Calculated properties

F occupying the oxygen site in a-InGaZnO4 cooled from the melt at 270 K/ps, at an O site originally bonded to Zn at 1.89 Å, Zn at 1.95 Å, Zn at 2.10 Å, In at 2.17 Å; HSE06 hybrid DFT (remark: a learned potential made the glass; not checked against measurements; one site in one model; includes a lasting rearrangement of the glass); (+1/−1) transition level below the conduction band -0.12 eV